DFT results

DFT (r2SCAN) gives Ca3V2O8 in C2/m a formation energy of -3.08 eV/atom. In experiments on Ca3V2O8 (R3c), the formation enthalpy is -3782.5 kJ/mol, or -3.0156 eV/atom (298 K). DFT-PBEsol predicts that NbTaBa2O7 in Cm, No. 8 has a formation energy of -2.93 eV/atom. DFT-PBEsol gives WCaSe4 in I41/a, No. 88 a formation energy of -0.63 eV/atom. r2SCAN+D3(BJ)-ATM predicts that YTiMoIr2 in I-4m2 has a formation energy of -0.65 eV/atom. MACE-MPA-0 (machine-learned potential) predicts that Pd3Na2Se4 in Fmmm, No. 69 has a formation energy of -0.57 eV/atom. BEEF-vdW gives VSn3S7Te in P3m1, No. 156 (remark: doubtful: it relaxed to a cell whose proportions differ from the given one's by over 8%) a formation energy of -0.47 eV/atom. PET-MAD-S 1.6 (machine-learned potential) predicts that Ga6InAs7 in I-4m2, No. 119 has a formation energy of -0.43 eV/atom. DFT-PBEsol gives Al3Pt4W in P4/mmm, No. 123 a formation energy of -0.73 eV/atom. DFT-PBEsol gives AuPdCa in Imma, No. 74 a formation energy of -0.72 eV/atom. DFT (r2SCAN) predicts that AgBiSF2 in Cmcm has a formation energy of -1.46 eV/atom. DFT-PBEsol predicts that HgZnGe2O6 in R3, No. 146 has a formation energy of -1.30 eV/atom. SCAN+rVV10 predicts that Nb2LuYO8 in C2, No. 5 has a formation energy of -3.57 eV/atom. DFT (r2SCAN) gives TiRu6Rh in Fm-3m a formation energy of -0.09 eV/atom. MS-B86bl predicts that SnFeMn2 in F-43m, No. 216 (remark: doubtful: it includes the strain energy of another functional's geometry) has a formation energy of 0.12 eV/atom. DFT (LDA) gives Ni2Nb in Immm, No. 71 (remark: doubtful: it includes the strain energy of another functional's geometry) a formation energy of -0.27 eV/atom. vdW-DF-cx predicts that InNb4C2Te in P-6m2, No. 187 (remark: doubtful: it includes the strain energy of another functional's geometry) has a formation energy of -0.46 eV/atom. PET-OMAD-S (machine-learned potential) predicts that ZrZnSi in P-6m2 has a formation energy of -0.58 eV/atom. rVV10 gives Zn2TeS in P1 a formation energy of -0.52 eV/atom. BEEF-vdW predicts that Co2RuW in P4/mmm, No. 123 has a formation energy of 0.00 eV/atom. hybrid DFT (HSE06) predicts that SnHgCu2S2Te2 in Fmm2, No. 42 has a formation energy of -0.30 eV/atom. rVV10 predicts that Sn4Te4SeS in P2/m has a formation energy of -0.27 eV/atom. DFT (LDA) predicts that Rb3AlGa2Bi3H3 in R3 (remark: doubtful: it includes the strain energy of another functional's geometry) has a formation energy of -0.30 eV/atom. SCAN gives AlIrHfBa in F-43m, No. 216 a formation energy of 0.04 eV/atom. r2SCAN+D3(BJ) predicts that LiAsCO in Cmcm, No. 63 has a formation energy of -0.53 eV/atom.